Simulation summary

BEEF-vdW gives a neutral O interstitial in Cu3ZnTe4 [P-43m] (32-atom cell) a mean density of states in a window of roughly ±0.4 eV centred on E_F of 0.565 states/eV per atom.

r2SCAN+SOC predicts that a neutral Ge-on-Si antisite defect (site 2 of 5) in W3MoGeSi7 [Imm2] (36-atom simulation cell) has a mean density of states in a window of roughly ±0.4 eV centred on E_F of 0.113 states/eV per atom.

hybrid DFT (HSE06) gives Ca9Ag18Cd2Ga16 [Cm] (middle pair) a mean density of states in a window of roughly ±0.4 eV centred on E_F of 0.419 states/eV per atom.

hybrid DFT (HSE06) predicts that an Au-on-Zn substitution (12-fold site) in Zr3Zn3N [Fd-3m] (1-in-12 replacement) has a mean density of states in a window of roughly ±0.4 eV centred on E_F of 0.527 states/eV per atom.

GAM gives a Sb-on-Si substitution in ThSiSe [I4/mmm] (1-in-10 replacement) a mean density of states in a window of roughly ±0.4 eV centred on E_F of 0.265 states/eV per atom.

r2SCAN+SOC predicts that the (010) facet of ScBiS2 [C2/c] (9.1 Å thick film) has a mean density of states in a window of roughly ±0.4 eV centred on E_F of 0.213 states/eV per atom.

hybrid DFT (HSE06) gives a neutral Ca-on-Ba antisite in Ba2CaRuO6 [I4/m] (30-atom cell) (remark: not the ground state) a mean density of states in a window of roughly ±0.4 eV centred on E_F of 0.029 states/eV per atom, a spin polarization around the Fermi energy of 96.25 %, a total spin magnetic moment of the cell of 6 Bohr magnetons and a highest spin magnetic moment among all atomic sites of 1.206 Bohr magnetons.

DFT-PBEsol predicts that a Zn-on-Mn substitution in B2 NiMn [Pm-3m] (12.5% Zn doping) has a mean density of states in a window of roughly ±0.4 eV centred on E_F of 0.753 states/eV per atom, a spin polarization around the Fermi energy of -31.95 %, a total spin magnetic moment of the cell of 30.18 Bohr magnetons and a highest spin magnetic moment among all atomic sites of 3.425 Bohr magnetons.

HSE12s predicts that Au substituting for Cu in AgCuNiSn [Ama2] (1 in 8) has a mean density of states in a window of roughly ±0.4 eV centred on E_F of 0.300 states/eV per atom.

SCAN predicts that a Bi-on-vanadium substitution in VS2 [P63mc] (1-in-8 replacement) has a mean density of states in a window of roughly ±0.4 eV centred on E_F of 0.463 states/eV per atom, a spin polarization around the Fermi energy of 73.94 %, a total spin magnetic moment of the cell of 7.491 Bohr magnetons and a highest spin magnetic moment among all atomic sites of 1.295 Bohr magnetons.

r2SCAN+SOC gives Ba2ZnGa4Ge3 [P-4m2] a mean density of states in a window of roughly ±0.4 eV centred on E_F of 0.267 states/eV per atom.

DFT-PBEsol gives a Be-on-Mn substitution in MnFe2Si [Fm-3m] (1-in-8 replacement) a mean density of states in a window of roughly ±0.4 eV centred on E_F of 0.711 states/eV per atom, a spin polarization around the Fermi energy of 76.70 %, a total spin magnetic moment of the cell of 19 Bohr magnetons and a highest spin magnetic moment among all atomic sites of 2.441 Bohr magnetons.

WC predicts that Zr8N3O2 [C2/m] has a mean density of states in a window of roughly ±0.4 eV centred on E_F of 0.532 states/eV per atom.

DFT-PBEsol gives a neutral Zn-on-As antisite defect (5-fold site) in Ba2Pd4ZnAs3 [P-4m2] (30-atom simulation cell) a mean density of states in a window of roughly ±0.4 eV centred on E_F of 0.449 states/eV per atom.

DFT-PBEsol gives a neutral Au-on-Mg antisite (site 2 of 5) in Mg12AuIn3 [P4/mmm] (32-atom cell) (remark: doubtful) a mean density of states in a window of roughly ±0.4 eV centred on E_F of 0.422 states/eV per atom.

OFR2 predicts that Ti2WCu4Al [P21/m] has a mean density of states in a window of roughly ±0.4 eV centred on E_F of 0.651 states/eV per atom.

DFT (r2SCAN) gives a C-on-B substitution in Mg2BeRh5B2 [P4/mbm] (1-in-8 replacement) a mean density of states in a window of roughly ±0.4 eV centred on E_F of 0.299 states/eV per atom.

DFT (r2SCAN) gives TiSn3S4Te4 [C2/m] a mean density of states in a window of roughly ±0.4 eV centred on E_F of 0.336 states/eV per atom.

rVV10 gives a Se-on-Te substitution (site 1 of 4) in Pt5PdTe12 [C2/m] (1-in-24 replacement) a mean density of states in a window of roughly ±0.4 eV centred on E_F of 0.414 states/eV per atom.

DFT-PBEsol gives Cu substituting for Pd in Na2PdNiO4 [P2/m] (25% Cu) (remark: doubtful: two programs disagree under PBEsol) a mean density of states in a window of roughly ±0.4 eV centred on E_F of 0.310 states/eV per atom and a total spin magnetic moment of the cell of 7.821 Bohr magnetons.

DFT (LDA) gives V2CoNiSi2 [R-3m] a mean density of states in a window of roughly ±0.4 eV centred on E_F of 0.908 states/eV per atom, a spin polarization around the Fermi energy of 12.95 % and a highest spin magnetic moment among all atomic sites of 0.805 Bohr magnetons.

r2SCAN+SOC gives a neutral Ir vacancy (4-fold site) in Sr2Ir3AgGe4 [C222] (30-atom simulation cell) a mean density of states in a window of roughly ±0.4 eV centred on E_F of 0.540 states/eV per atom.

DFT (r2SCAN) predicts that an I-on-Te substitution (site 2 of 3) in 1T'-TaTe2 (1-in-18 replacement) (remark: doubtful: the cells may differ in a second way, such as a distortion that only some of them made, so their differences needn't come from the stated change) has a mean density of states in a window of roughly ±0.4 eV centred on E_F of 0.355 states/eV per atom.

HSE12s gives a La-on-Hf substitution (13-fold site) in Hf5Te4 [I4/m] (6.67% La doping) a mean density of states in a window of roughly ±0.4 eV centred on E_F of 0.512 states/eV per atom.

hybrid DFT (HSE06) predicts that a neutral Ge vacancy (5-fold site) in Ba2Ag4SnGe3 [P-4m2] (30-atom simulation cell) has a mean density of states in a window of roughly ±0.4 eV centred on E_F of 0.382 states/eV per atom.

DFT-PBEsol predicts that Ti3Co2Ni2Zn [Cm] has a mean density of states in a window of roughly ±0.4 eV centred on E_F of 0.964 states/eV per atom, a spin polarization around the Fermi energy of 1.17 %, a highest spin magnetic moment among all atomic sites of 0.292 Bohr magnetons and an alloy formation enthalpy from the R-3m parent compounds Ti3Co4Zn and Ti3Ni4Zn of 12.81 meV/atom.

hybrid DFT (HSE06) gives a Sc-on-Cu substitution in CaCu2O3 [Pmmn] (6.25% Sc doping) (remark: doubtful: it relaxed to a cell whose proportions differ from the given one's by over 8%) a mean density of states in a window of roughly ±0.4 eV centred on E_F of 0.171 states/eV per atom.

hybrid DFT (HSE06) gives Zn substituting for In in Ca3Pt8In [R3m] (1 in 4) a mean density of states in a window of roughly ±0.4 eV centred on E_F of 0.377 states/eV per atom.

DFT (r2SCAN) predicts that Rb3As2 [C2/c] has a mean density of states in a window of roughly ±0.4 eV centred on E_F of 0.851 states/eV per atom.

vdW-DF-cx predicts that LuPtSi [Fdd2] has a mean density of states in a window of roughly ±0.4 eV centred on E_F of 0.568 states/eV per atom.

DFT-PBEsol predicts that a neutral Pt vacancy (next to 8 Pt and 4 W) in WPt6Ag [P4/mmm] (32-atom simulation cell) has a mean density of states in a window of roughly ±0.4 eV centred on E_F of 0.700 states/eV per atom.

DFT-PBEsol gives Ba2Rh3IrSn4 [P-4m2] a mean density of states in a window of roughly ±0.4 eV centred on E_F of 0.613 states/eV per atom.